{"compound": "S4SnTi(110) slab", "space_group": "Imma, #74", "system": "thickness t = 7.5 Å", "method": "DFT-PBE", "remark": "doubtful: it includes the strain energy of another functional's geometry", "specific surface energy [J m⁻²]": 0.24}